According to r²SCAN, Re2PtN (P-6m2) has a ρ of 19.49 g/cm^3, an E$_{hull}$ (compound itself excluded from the hull) of 323 meV per atom, a cohesive energy of 6.25 eV per atom and a DOS(E$_{F}$) of 0.80 per eV per atom.

At the r²SCAN level, Nd$_{2}$O$_{3}$ (neodymium sesquioxide) (R$\bar{3}$c) (spin-paired calculation) shows a ρ of 6.69 g/cm^3. When Nd2O3 (hexagonal, P-3m1) is measured, the density is 7.24 g/cm³ (298 K).

At the r²SCAN level, Nb$_{2}$MgPb$_{2}$O$_{10}$ (P2$_{1}$) shows a ρ of 6.96 g/cm^3, an E$_{hull}$ (compound itself excluded from the hull) of 45 meV per atom and a cohesive energy of 5.35 eV per atom.

At the r²SCAN+rVV10 level, Th2InSb (R-3m) shows a ρ of 8.98 g/cm^3, a cohesive energy of 5.16 eV per atom and a DOS(E$_{F}$) of 0.319 per eV per atom.

According to r²SCAN, CaCu5-type YCu5 (P6/mmm) has a ρ of 7.74 g/cm^3, an E$_{hull}$ (compound itself excluded from the hull) of -34 meV per atom, a cohesive energy of 4.13 eV per atom and a DOS(E$_{F}$) of 0.47 per eV per atom.

According to r²SCAN, RhBO$_{3}$ (R$\bar{3}$c) has a ρ of 5.96 g/cm^3, an E$_{hull}$ (compound itself excluded from the hull) of -39 meV per atom and a cohesive energy of 5.79 eV per atom.

According to r²SCAN, Ca$_{3}$CsO (P4mm) has a ρ of 2.01 g/cm^3, an E$_{hull}$ (compound itself excluded from the hull) of 89 meV per atom, a cohesive energy of 3.15 eV per atom and a DOS(E$_{F}$) of 0.68 per eV per atom.

According to r²SCAN+rVV10, Ca$_{2}$Cs$_{5}$As$_{2}$ (I4/mmm) has a ρ of 2.96 g/cm^3, a cohesive energy of 2.28 eV per atom and a DOS(E$_{F}$) of 0.42 per eV per atom.

According to r²SCAN, AlMo$_{2}$Ti (F$\bar{4}$3m) has a ρ of 7.14 g/cm^3, a cohesive energy of 5.10 eV per atom and a DOS(E$_{F}$) of 0.962 per eV per atom.

According to r²SCAN+rVV10, In$_{4}$Se$_{5}$S (I$\bar{4}$m2) has a ρ of 5.58 g/cm^3, an E$_{hull}$ (compound itself excluded from the hull) of 3 meV per atom and a cohesive energy of 3.41 eV per atom.

According to r²SCAN, GaCuLa$_{4}$As$_{2}$F$_{2}$ (P$\bar{6}$m2) has a ρ of 6.17 g/cm^3, an E$_{hull}$ (compound itself excluded from the hull) of 33 meV per atom, a cohesive energy of 5.06 eV per atom and a DOS(E$_{F}$) of 0.37 per eV per atom.

At the r²SCAN level, Ta$_{4}$Zr$_{4}$C$_{7}$ (I4/mmm) shows a ρ of 10.20 g/cm^3, an E$_{hull}$ (compound itself excluded from the hull) of 91 meV per atom, a cohesive energy of 7.99 eV per atom and a DOS(E$_{F}$) of 0.31 per eV per atom.